Calculated properties

KScTi2O6 [Pmm2, no. 25]; SevenNet-l3i5 (machine-learned potential); formation energy: -2.96 eV/atom
Sr2CdAlBi4 [I-4m2, no. 119]; DFT-LDA; formation energy: -0.45 eV/atom